Computed values

At the transition-state theory on rev-vdW-DF2//r²SCAN+rVV10 level, the reaction HfCl4 → HfCl3* + Cl* at a full inhibitor layer of CF3C2H4SH (bound by CF3C2H4SH + OH* → C3H4SF3* + H2O; 3.3 per nm²) on amorphous HfO₂ with 6.7 OH/nm² (supercell area 1.19 nm², p_gas = 10 Pa) (remark: not checked against measurements; from a constrained structure, not a true saddle; one patch of a glass that a learned potential made; the product can fall back, so it assumes a further step that takes 1 s; the top may be a constrained point on the way into the layer; with estimated vibrations) shows a log10 of the net turnover frequency in s⁻¹ at 150 °C, neglecting competing reactions of -10.4, a log10 of the net turnover frequency in s⁻¹ at 250 °C, neglecting competing reactions of -11.0 and a log10 of the net turnover frequency in s⁻¹ at 350 °C, neglecting competing reactions of -11.4.
According to transition-state theory on r²SCAN+rVV10, the reaction O-H* + TiI4 → O-TiI3* + HI at a full inhibitor layer of (dimethylamino)trimethylsilane (bound by SiMe3(NMe2) + H* → SiC3H9* + C2H7N; 0.7 per nm²) on model SiOCH: methylated a-SiO₂, 2.8 Si-CH₃ nm⁻², 1.4 OH nm⁻² (supercell area 1.45 nm², p_gas = 10 Pa) (remark: not checked against measurements; one patch of a glass that a learned potential made; the slab may have a lower form; with estimated vibrations) has a log10 of the net turnover frequency in s⁻¹ at 250 °C, neglecting competing reactions of -4.8, a log10 of the net turnover frequency in s⁻¹ at 400 °C, neglecting competing reactions of -3.8 and a log10 of the net turnover frequency in s⁻¹ at 550 °C, neglecting competing reactions of -3.2.
According to transition-state theory on r²SCAN+rVV10, the reaction Si(OH)(OtBu)3 → Si(OtBu)3* + OH* (Si(OH)(OtBu)3 = tris(tert-butoxy)(hydroxy)silane) at a full inhibitor layer of aniline (bound by aniline → C6H6N* + ½ H2; 2.7 per nm²) on bare (110) face of tungsten (supercell area 1.48 nm², p_gas = 10 Pa) (remark: not checked against measurements; from a constrained structure, not a true saddle; the product can fall back, so it assumes a further step that takes 1 s; with estimated vibrations) has a log10 of the net turnover frequency in s⁻¹ at 150 °C, neglecting competing reactions of -11.1, a log10 of the net turnover frequency in s⁻¹ at 250 °C, neglecting competing reactions of -10.6 and a log10 of the net turnover frequency in s⁻¹ at 350 °C, neglecting competing reactions of -11.5.